DFT results

DFT-r2SCAN gives an O atom (bonded to 1 In, 1 Ga and 2 Zn; 3.00 Å from the defect) at interstitial H (charge +1; as a hydroxyl; nearest metals Zn at 2.3 Å, Ga at 2.5 Å, Zn at 2.6 Å, Ga at 2.7 Å and Zn at 3.4 Å) in amorphous InGaZnO4 (remark: not checked against measurements; a learned potential made the glass; without the cell's charged background, about 0.2 eV higher per unit of positive charge; with the core hole its sign may differ) an initial-state O 1s core-level shift (CLS) from the mean O binding energy in the defect-free film of -0.03 eV and an initial-state oxygen 1s core-electron binding energy minus that of the same atom without the defect of 0.19 eV.